First-principles data

Task: estimate the r²SCAN+rVV10 result for the reaction [C4H9S]* + Ru(EtCp)2 → EtCp* + [C4H9S]Ru(EtCp) (Ru(EtCp)2 = bis(ethylcyclopentadienyl)ruthenium) at a full inhibitor layer of butanethiol (bound by BuSH → C4H9S* + ½ H2; 5.9 per nm²), less one molecule per cell, on bare Mo(110) (1.54 nm² cell) (remark: not checked against measurements; a structure isn't fully relaxed; from a constrained structure, not a true saddle).
Answer: saddle-point energy relative to the isolated reactants 4.49 eV and activation barrier from the adsorbed state 5.18 eV

Task: estimate the r²SCAN result for a Li-on-Ga substitution (Li_Ga) in zinc-blende gallium(III) arsenide (space group F-43m) (charge -2, atom: Ga with 4 As at 2.40 to 2.48 Å, 4.0 Å from the defect).
Answer: net Bader charge on Ga in the ground state 0.66 e and shift in the QTAIM atomic charge of Ga from its value in the defect-free crystal -0.01 e

Task: estimate the RPBE result for Co on Si's site paired with one Si vacancy in CoSi (space group P213) (remark: the same calculation in r2SCAN missed its lab check on diffusion in compounds; uses lower magnetic states in which it wasn't relaxed).
Answer: diffusion barrier 1.00 eV and E_a of diffusion including the defect formation energy, stoichiometric compound at 300 °C 3.56 eV

Q: What does r²SCAN with HSE06 band edges give for a Ti-on-Al substitution (Ti_Al) in CuAu-ordered Ga0.5Al0.5As (space group P-4m2) (ordered phase of the alloy) (remark: less sure for a partly filled d or f shell; this method missed its lab check)?
A: The ε(+/0) − E_v is 0.76 eV, the E_c − ε(+/0) is 1.08 eV, the ε(0/-) − E_v is 1.49 eV and the E_c − ε(0/-) is 0.36 eV.

Task: estimate the LAK on r²SCAN geometries result for an In atom (bonded to 6 O; 3.06 Å from the defect) at interstitial H (charge +1; as a hydroxyl; nearest metals Zn at 2.4 Å, In at 2.5 Å, In at 2.8 Å, In at 3.0 Å and In at 3.1 Å) in a-In–Ga–Zn–O with cation ratio In:Ga:Zn = 5:1:3 (remark: such values missed their lab check, which had only other elements; a learned potential made the glass).
Answer: ¹¹⁵In nuclear quadrupole coupling constant (C_Q) -322 MHz

Q: What does r²SCAN+rVV10 give for the reaction O-H* + Si(nPr)Cl3 → O-Si(nPr)Cl2* + HCl (Si(nPr)Cl3 = trichloro(propyl)silane) on amorphous SiO2 with 4.1 OH per nm² (1.45 nm² cell) (remark: this method missed its lab check on barriers; one patch of a glass that a learned potential made; the slab has a lower form)?
A: The activation barrier from the adsorbed state is 1.28 eV and the saddle-point energy relative to the isolated reactants is 0.46 eV.

Task: estimate the rev-vdW-DF2 result for substitutional Mn at a lattice site 2.2 Å below the stepped Ir(211) surface.
Answer: Mn height above the topmost atoms of the clean surface -2.25 Å, deviation of the manganese atom from the regular lattice position 0.02 Å, shortest Mn–Ir distance 2.57 Å, partial charge on Mn from Bader analysis 0.82 e and max. host atom displacement 0.07 Å

Q: What does ωB97M-V//r²SCAN+rVV10 give for the reaction Hf(NMe2)4 → HfC8H24N4(H)* (in which the surface's O-H bond parts, with what it took from the surface in brackets; Hf(NMe2)4 = tetrakis(dimethylamido)hafnium) at a full inhibitor layer of CF3COOH (bound by CF3COOH + OH* → C2O2F3* + H2O; 4.2 per nm²), less one molecule per cell, on a-HfO2 with a surface OH coverage of 6.7 per nm² (1.19 nm² surface unit cell) (remark: not checked against measurements; one patch of a glass that a learned potential made)?
A: The reaction energy before product desorption, relative to the separated reactants is -1.35 eV.

Task: estimate the a collision-limit estimate on PBE0-D3(BJ) result for the gas-phase reaction WOCl4(OH2) → WOCl4 + H2O (remark: not checked against measurements).
Answer: log10 of an upper bound on the high-pressure rate constant in s⁻¹ at 200 °C 10.7, log10 of an upper bound on the high-pressure rate constant in s⁻¹ at 300 °C 11.6 and log10 of an upper bound on the high-pressure rate constant in s⁻¹ at 400 °C 12.3

Task: estimate the PBEsol at r²SCAN's lattice result for a F interstitial defect (F_i) in wurtzite gallium(III) nitride (charge -1, C3v symmetry, local vibrational mode: the highest of 4 found about its light atoms, mostly of atoms other than the defect's F) (remark: further local modes may be missing).
Answer: harmonic wavenumber 788 1/cm

Task: estimate the ωB97M-V//ωB97X-D3(BJ) result for gaseous ZrCl3I (name: trichloroiodozirconium) (remark: not checked against measurements).
Answer: adiabatic ionisation potential (AIP) 9.78 eV and EA (adiabatic) 1.87 eV

Task: estimate the vdW-DF2 result for Sn(NMe2)4 adsorbed on bare NiSi(010), in the setting Pnma, whose b is the shortest axis (undissociated, 0.44 molecules/nm²) (remark: the thin slab distorts; the surface is metastable, as it has a lower form; at best metastable, as a reacted form is lower in r2SCAN+rVV10).
Answer: minimum N-Ni distance between adsorbate N and surface Ni 2.09 Å

Q: What does HSE06 on r²SCAN geometries give for an In atom (neighbours O at 2.07, 2.14, 2.17 and 2.33 Å; nearest metal Zn at 3.01 Å; 2.53 Å from the defect) at an O vacancy (charge +1; the missing O was bonded to 1 In and 3 Zn; nearest metals Zn at 1.9 Å, Zn at 2.5 Å, In at 2.5 Å, Zn at 2.7 Å and Zn at 3.0 Å) in amorphous In-Zn oxide (In:Zn = 1:2) (remark: a learned potential made the glass; this form is never the stable one in HSE06)?
A: The s-projected atomic spin population (PAW sphere) is 0.071 electrons, the α minus β p-electron population in the atom's PAW sphere is 0.052 electrons and the d-projected spin population within the atomic PAW sphere is 0.007 electrons.

Task: estimate the PBEsol on r²SCAN+rVV10 geometries result for SrZrO3 crystallized in a perovskite lattice ((110) film, -2% biaxial epitaxial strain, Pnma, a_pc ≤ b_pc) (remark: not checked against measurements).
Answer: average BEC of O along a -2.80 e, average Born dynamical charge of O along b -2.80 e and mean O Born charge Z* parallel to the c axis -2.82 e

Task: estimate the LDA on r²SCAN+rVV10 geometries result for a free-standing (100) film of 8 cation layers cut from tetragonal (P42/nmc) ZrO2 (indexed on a 3.6 × 3.6 × 5.2 Å cell, with 3 HF taken up on each face per 37 Å² cell) (remark: not checked against measurements).
Answer: parent bulk phase energy with the monoclinic (P21/c) bulk set to zero 54.7 meV per cation

Task: estimate the harmonic transition-state theory on optB88-vdW//rev-vdW-DF2 result for the reaction Rh(acac)(cod)* → Rh(cyclo[CH2CH2CHCHCH2CHCHCH])(acac)* + H* on Rh(111) precovered with 2.5 CH3 per nm² (1.57 nm² cell, acac: acetylacetonate, cod: 1,5-cyclooctadiene) (remark: the same calculation in rev-vdW-DF2 missed its lab check on clean surfaces' barriers; the search may have missed a lower arrangement of the layer; any barrier to entering the layer is left out; may be too fast, as any rise to the separated fragments isn't counted).
Answer: log10 γ (reaction probability per gas-phase collision with the surface, no blocking by the layer, 300 °C) 0.0

Q: What does optB88-vdW//rev-vdW-DF2 give for the reaction CH2NH* → CHNH* + H* on Si-terminated tetragonal MoSi2(112) (remark: not checked against measurements)?
A: The reaction energy with each species adsorbed separately is 0.33 eV.

Task: estimate the scalar-relativistic r²SCAN result for the H + V system (two neutral atoms in free space) (most stable electronic state found, E = 0 for the dissociated atoms) (remark: not checked against measurements).
Answer: E_int at R = 0.05 Å 4680.3 eV, E_int at R = 0.07 Å 2980.5 eV, E_int at R = 0.1 Å 1775.2 eV, E_int at R = 0.125 Å 1257.8 eV, E_int at R = 0.15 Å 939.5 eV and E_int at R = 0.2 Å 577.8 eV

Q: What does r²SCAN give for a H interstitial defect paired with Ge at a substitutional site (H_i–Ge_Si) in diamond cubic silicon (space group Fd-3m) (net spin moment: 0 μB for charge +1, 1 μB for charge 0) (remark: one charge is never the lowest (negative U); such values missed their lab check)?
A: The relaxation energy in charge state +1, from the equilibrium geometry of charge state 0 is 0.03 eV, the electron–phonon coupling strength (Huang–Rhys factor) in charge state +1, from the geometry of charge state 0 is 0.93, the effective harmonic phonon energy of the q = +1 potential energy curve in the +1/0 configuration coordinate diagram is 32 meV, the relaxation energy in charge state 0, from the equilibrium geometry of charge state +1 is 0.03 eV, the electron–phonon coupling strength (Huang–Rhys factor) in charge state 0, from the geometry of charge state +1 is 0.88 and the effective harmonic phonon energy of the q = 0 potential energy curve in the +1/0 configuration coordinate diagram is 31 meV.

Task: estimate the LAK on r²SCAN geometries result for an O atom (bonded to 3 Ga; 2.50 Å from the defect) at an O vacancy holding one H (charge +1; as H on metal; the missing O was bonded to 3 Ga and 1 Zn; nearest metals Ga at 2.1 Å, Zn at 2.2 Å, Ga at 2.4 Å, Ga at 2.5 Å and Ga at 3.1 Å) in a-InGaZnO4 at a low density of 5.53 g/cm³ (remark: such values missed their lab check; a learned potential made the glass; the structure isn't a minimum in HSE06).
Answer: ¹⁷O quadrupolar coupling constant C_Q 5.12 MHz

Task: estimate the r²SCAN result for an O atom (bonded to 3 Ga; 3.24 Å from the defect) at interstitial H (charge -1; as a hydroxyl; nearest metals Zn at 2.4 Å, Ga at 2.5 Å, In at 2.5 Å, In at 3.0 Å and Ga at 3.2 Å) in a-In–Ga–Zn–O with cation ratio In:Ga:Zn = 2:2:1 (remark: not checked against measurements; a learned potential made the glass; it may ionize in a larger cell; metals trap two of the electrons, and in HSE06 such forms are almost never as stable as charge +1; without the cell's charged background, about 0.2 eV higher per unit of positive charge; with the core hole its sign may differ).
Answer: initial-state chemical shift of the O 1s binding energy from its mean in the defect-free film -0.01 eV and initial-state ΔBE(O 1s) vs. the same atom without the defect -0.15 eV

Q: What does PBE0-D3(BJ)//ωB97X-D3(BJ) give for the gas-phase dissociative ionization e⁻ + GaF(OH) → GaF⁺ + OH + 2 e⁻ (remark: not checked against measurements)?
A: The minimum energy thermochemically required for the reaction at 0 K is 12.38 eV.

Q: What does harmonic transition-state theory on optB88-vdW//rev-vdW-DF2 give for SiFI3* → SiFI2* + I* on the Si-terminated tetragonal WSi2(112) surface (remark: the same calculation in rev-vdW-DF2 missed its lab check on barriers; the surface itself rearranges; the saddle is mainly another motion than the bond's breaking)?
A: The log₁₀(k_−1/s⁻¹), reverse step, per site with θ = 1 for each reacting adsorbate, T = 300 °C is -3.2.

Q: What does HSE06 (partly with r²SCAN force constants) + T-matrix and Boltzmann transport give for a C-on-Al substitution (C_Al) in alpha-aluminum oxide (neutral defect with 1 unpaired electron and off-site relaxation of C, mean over all directions) (remark: the same calculation in r2SCAN missed its lab check; leaves out scattering by the defect's spin or reorientation)?
A: The defect concentration for a 10% reduction in lattice thermal conductivity at 300 K is 5.3e+19 cm^-3.